First-principles data

Cu2InGaO4 (P-3m1) was studied in GW (G0W0@PBE), where its calculated E_g (direct) equals 1.996 eV.